First-principles data

With PBEsol (partly with r²SCAN force constants) + T-matrix and Boltzmann transport, we obtain for the Be_C defect in 4H-silicon carbide (P6₃mc) (4H, C k site, +4 charge state, off-center Be, resembling a vacancy–interstitial pair, free-carrier scattering neglected, defect concentration 1×10²⁰ cm⁻³) (remark: the same calculation in r2SCAN missed its lab check on dopants that give free carriers; from a small supercell, whose images affect the defect strongly) a mean phonon-defect scattering rate from the mass change alone (2 THz) of 0.00091 ns⁻¹, a mean phonon-defect scattering rate from the mass change alone (3 THz) of 0.0046 ns⁻¹, a mean phonon-defect scattering rate from the mass change alone (4 THz) of 0.015 ns⁻¹, a mean phonon-defect scattering rate from the mass change alone (6 THz) of 0.084 ns⁻¹, a mean phonon-defect scattering rate from the mass change alone (8 THz) of 0.35 ns⁻¹ and a mean phonon-defect scattering rate from the mass change alone (12 THz) of 0.45 ns⁻¹.